Computed values

| formula | system | functional | remark | result |
|---|---|---|---|---|
| Fm3̄m LaMg₃ (111) deposited on Fm3̄m HfO₂ (111) | - | r2SCAN+rVV10 with HSE06 band edges | this method failed a lab check: a barrier's change between two metals on one substrate | barrier height ΦBn 0.94 eV; barrier height ΦBp 4.50 eV |
| NiTe₂/arsenene monolayer contact | - | r2SCAN+rVV10 with HSE06 band edges | this method failed a lab check: a barrier's change between two contacts, against spectra | barrier height ΦBn 0.882 eV; barrier height ΦBp 1.223 eV |
| Lu on a ZnTe (110) substrate | - | r2SCAN with HSE06 band edges | this method failed a lab check: a barrier's change between two contacts on one III–V crystal; this method failed a lab check: a barrier's change between two nitrides or other such compounds on Si or Ge | barrier height ΦBn 0.47 eV; barrier height ΦBp 1.49 eV |
| Fm3̄m NdSb (100) deposited on I4/mmm Ba₂ZrO₄ (001) | - | r2SCAN+rVV10 with HSE06 band edges | this method failed a lab check: a barrier's change between two metals on one substrate; 4f levels left out | barrier height ΦBn 1.10 eV; barrier height ΦBp 3.51 eV |
| Fm3̄m Ca (110) deposited on Pna2₁ CdP₂ (100) | - | r2SCAN+rVV10 with HSE06 band edges | this method failed a lab check: a barrier's change between two metals on one substrate | barrier height ΦBn 0.48 eV; barrier height ΦBp 1.64 eV |
| amorphous Si0.9Sc0.1O1.95 on 4H-SiC | - | r2SCAN with hybrid band edges | a learned potential made the glass; this method failed a lab check: barrier for electrons | band offset CBM(Si₀.₉Sc₀.₁O₁.₉₅) − CBM(4H-SiC) 2.973 eV |
| Pnnm CuSe₂ (101) deposited on F4̄3m AlAs (100) | - | r2SCAN+rVV10 with HSE06 band edges | this method failed a lab check: a barrier's change between two metals on one substrate | barrier height ΦBn 1.13 eV; barrier height ΦBp 0.85 eV |
| K (110)/baddeleyite-type HfO₂ (001) | - | r2SCAN+rVV10 with HSE06 band edges | - | barrier height ΦBn 0.80 eV |
| 4H-SiC(0001)/TiC(111) heterointerface with S atoms occupying C sites | 3.05×10¹⁴ per cm² | HSE | the cell has a built-in field; a lone dopant may differ; an idealized interface; the same calculation in r2SCAN failed its lab check on Si and Ge | electron Schottky barrier height 1.17 eV; valence-band Schottky barrier 1.97 eV |
| Pm-3m PrMg(110) on Fm-3m Mg2Ge(111) | - | r2SCAN+rVV10 with HSE06 band edges | this method failed a lab check: a barrier's change between two metals on one substrate; 4f levels left out | barrier height ΦBn 0.09 eV; barrier height ΦBp 0.34 eV |
| Pm3̄m MgAg (110) deposited on Cmc2₁ Ag₂GeS₃ (100) | - | r2SCAN+rVV10 with HSE06 band edges | this method failed a lab check: a barrier's change between two metals on one substrate | barrier height ΦBn 0.22 eV; barrier height ΦBp 1.40 eV |
| HfC on an InAs (110) substrate | - | r2SCAN with HSE06 band edges | this method failed a lab check: a barrier's change between two contacts on one III–V crystal; this method failed a lab check: a barrier's change between two nitrides or other such compounds on Si or Ge | barrier height ΦBn -0.66 eV; barrier height ΦBp 0.91 eV |
| Fm3̄m Co₂FeAl (110) deposited on Imma SiB₃ (110) | - | r2SCAN+rVV10 with HSE06 band edges | this method failed a lab check: a barrier's change between two metals on one substrate | barrier height ΦBn 0.91 eV; barrier height ΦBp 1.28 eV |
| interface between Sn₀.₄Zr₀.₆O₂ and 3C-SiC | - | r2SCAN with hybrid band edges | a learned potential made the glass; this method failed its lab check | band offset CBM(Zr₀.₆Sn₀.₄O₂) − CBM(3C-SiC) 0.637 eV; band offset VBM(3C-SiC) − VBM(Zr₀.₆Sn₀.₄O₂) 1.774 eV |
| Mo(110) on AlN(10−10) (wurtzite structure) | - | r2SCAN+rVV10 with HSE06 band edges | - | barrier height ΦBn 2.75 eV |
| interface between Ta₂Zr₂O₉ and 4H-SiC | - | r2SCAN with hybrid band edges | a learned potential made the glass; this method failed a lab check: barrier for electrons | band offset CBM(Ta₂Zr₂O₉) − CBM(4H-SiC) 0.323 eV |
| I4/mmm MoSi₂ (001) deposited on P4̄m2 InGaSb₂ (001) [zincblende (100)] | - | r2SCAN+rVV10 with HSE06 band edges | this method failed a lab check: a barrier's change between two metals on one substrate | barrier height ΦBn 0.21 eV; barrier height ΦBp -0.10 eV |
| Pm3̄m NiAl (110) deposited on P3̄m1 La₂O₃ (011̄1) | - | r2SCAN+rVV10 with HSE06 band edges | this method failed a lab check: a barrier's change between two metals on one substrate | barrier height ΦBn 1.95 eV; barrier height ΦBp 3.32 eV |
| Tl (0001)/SrO (001) | - | r2SCAN+rVV10 with HSE06 band edges | - | barrier height ΦBn 2.32 eV |
| Lu3Si5 on SiGe(110) | - | r2SCAN with HSE06 band edges | - | barrier height ΦBn 0.80 eV; barrier height ΦBp 0.23 eV |
| Nb₂CS₂/PtSe₂ monolayer contact | - | r2SCAN+rVV10 with HSE06 band edges | this method failed a lab check: a barrier's change between two contacts, against spectra | barrier height ΦBn 1.335 eV; barrier height ΦBp 0.406 eV |
| ScNi2Ga on 3C-SiC(001) | - | r2SCAN with HSE06 band edges | this method failed its lab check | barrier height ΦBn 0.75 eV; barrier height ΦBp 1.47 eV |
| Zr (0001)/ZrO2-terminated BaZrO₃ (001) | - | r2SCAN+rVV10 with HSE06 band edges | - | barrier height ΦBn 0.66 eV |
| Mg₂Er on a GaN (0001̄) substrate | - | r2SCAN with HSE06 band edges | this method failed its lab check; 4f levels left out | barrier height ΦBn 0.17 eV; barrier height ΦBp 2.98 eV |
| NiAs on O-terminated diamond(111) | - | r2SCAN with HSE06 band edges | this method failed its lab check | barrier height ΦBn 3.59 eV; barrier height ΦBp 1.70 eV |
| P2₁3 PtAl (100) deposited on Pnma SrY₂O₄ (001) | - | r2SCAN+rVV10 with HSE06 band edges | this method failed a lab check: a barrier's change between two metals on one substrate | barrier height ΦBn 1.82 eV; barrier height ΦBp 3.48 eV |
| monolayer MoTe2 on NiTe2 | - | r2SCAN+rVV10 with HSE06 band edges | this method failed a lab check: a barrier's change between two contacts, against spectra | barrier height ΦBn 0.725 eV; barrier height ΦBp 0.65 eV |
| PtTe₂/SnS₂ monolayer contact | - | r2SCAN+rVV10 with HSE06 band edges | this method failed a lab check: a barrier's change between two contacts, against spectra | barrier height ΦBn 0.23 eV; barrier height ΦBp 2.233 eV |
| P6₃/mmc MnAs (101̄0) deposited on I4̄2d MgSiAs₂ (100) | - | r2SCAN+rVV10 with HSE06 band edges | this method failed a lab check: a barrier's change between two metals on one substrate | barrier height ΦBn 0.97 eV; barrier height ΦBp 0.78 eV |
| NiP on a ZnS (110) substrate | - | r2SCAN with HSE06 band edges | this method failed its lab check | barrier height ΦBn 1.67 eV; barrier height ΦBp 1.69 eV |
| YRh₅ on a GaAs (100) substrate | - | r2SCAN with HSE06 band edges | this method failed its lab check | barrier height ΦBn 0.55 eV; barrier height ΦBp 0.67 eV |
| P63/mcm Zr5Si3(10-11) on R-3m RbHoSe2(10-14) | - | r2SCAN+rVV10 with HSE06 band edges | this method failed a lab check: a barrier's change between two metals on one substrate; 4f levels left out | barrier height ΦBn 0.52 eV; barrier height ΦBp 2.05 eV |